According to RPBE ΔSCF on r²SCAN+rVV10 geometries, a surface Ni atom (bonded to 4 Si, and to Cl of the adsorbate; 0.2 Å above the adsorbate-free surface's top heavy atom; one of 2 alike) beside reacted WOCl4 (split into Cl3OW (on Ni and Si) and Cl (on Si)) on clean (010) face of orthorhombic NiSi (Pnma, shortest axis b) (θ = 0.89 nm⁻²) (remark: its lab check passed, but had no case like this; the thin slab distorts; the surface is metastable, as it has a lower form; its calibration, in a metal, may not carry over; other products may be lower) has an EB(Ni 2p3/2) (EF = 0, calibrated to one experimental line) of 852.79 eV.
According to r²SCAN+rVV10, wurtzite Ga0.75Sc0.25N with Y on 8.33% of the cation sites (stress-free, one quasi-random Ga32Sc12Y4N48 cell) has an effective number of nearest neighbors of Ga of 4.0, a mean Ga bond length of 1.962 Å, an effective number of nearest neighbors of Y of 4.0, a mean Y bond length of 2.212 Å, an effective number of nearest neighbors of Sc of 4.0 and a mean Sc bond length of 2.086 Å.